Simulation summary

According to WC, AuAg (R-3m) has an average DOS within approximately ±0.2 eV of the Fermi level of 0.293 states/eV per atom and an average band velocity magnitude at E_F of 13.04 10⁵ m/s. At the WC level, CuPt₃ (Pmmm, No. 47) (ε_[001] = +2.4%, uniaxial) shows an average DOS within approximately ±0.2 eV of the Fermi level of 1.437 states/eV per atom and an average band velocity magnitude at E_F of 2.644 10⁵ m/s. According to rSCAN, ZnAuSc₂Ge₂ (Pmm2, No. 25) has an average DOS within approximately ±0.2 eV of the Fermi level of 0.412 states/eV per atom. According to PW91, Ni₂PtMn₃Sb₃ (P3m1, No. 156) (biaxially strained by -3% in the (0001) plane) has an average DOS within approximately ±0.2 eV of the Fermi level of 0.224 states/eV per atom, a DOS spin polarization near E_F of 86.12 % and a largest single-site spin moment (m_max) of 4.055 μB. At the revPBE level, SnPtInAu (F4̄3m, No. 216) shows an average DOS within approximately ±0.2 eV of the Fermi level of 0.516 states/eV per atom and an average band velocity magnitude at E_F of 8.606 10⁵ m/s. According to PBE, MnGe₄Se₂Te₃ (I4mm, No. 107) (+2% [001] uniaxial strain, lateral dimensions fixed) (remark: doubtful) has an average DOS within approximately ±0.2 eV of the Fermi level of 0.082 states/eV per atom, a DOS spin polarization near E_F of 16.96 %, a largest single-site spin moment (m_max) of 4.250 μB and a strain energy per atom of 1.930 meV/atom. According to LDA, Pb₂Pt (P3̄m1, No. 164) (same cell size and shape as PtSb₂) has an average DOS within approximately ±0.2 eV of the Fermi level of 0.455 states/eV per atom and an average band velocity magnitude at E_F of 11.51 10⁵ m/s. According to PBEsol, a sheet of TaWS4 (+1.5% uniaxial strain in its plane, at right angles to a shortest lattice vector) has an average DOS within approximately ±0.2 eV of the Fermi level of 0.400 states/eV per atom, a strain energy per atom of 2.529 meV/atom and a σ_2D (uniaxial, tensile positive) of 1.855 N/m. According to PBEsol, CuNiSeTe (R3m) (at 12 GPa) has an average DOS within approximately ±0.2 eV of the Fermi level of 0.573 states/eV per atom and an average band velocity magnitude at E_F of 5.918 10⁵ m/s. At the PBE level, Zr₂SnCGe₂ (I4̄m2, No. 119) shows an average DOS within approximately ±0.2 eV of the Fermi level of 0.416 states/eV per atom. According to PBE, wolfram has an average DOS within approximately ±0.2 eV of the Fermi level of 0.451 states/eV per atom and an average band velocity magnitude at E_F of 8.192 10⁵ m/s. According to PBEsol, MoWTaSi₆ (Cm, No. 8) (strained +1.5% in shear between [100] and [010]) has an average DOS within approximately ±0.2 eV of the Fermi level of 0.253 states/eV per atom, a strain energy per atom of 1.993 meV/atom and a shearing stress of 3.094 GPa.